formula; symmetry; case; method; remark; surface energy γ [J/m^2]
BiTaO4; Pnna, No. 52; (101) slab; r2SCAN; -; 0.8
RbKPbSnBr2Cl4; P-1; (111) surface; r²SCAN+rVV10; perhaps lowered by a distortion; 0.2
Ti9S28; P321, No. 150; (0001) slab; r²SCAN+rVV10; -; 0.3
ScCuSb; P6_3mc, No. 186; (10-14) slab; PBEsol; -; 1.2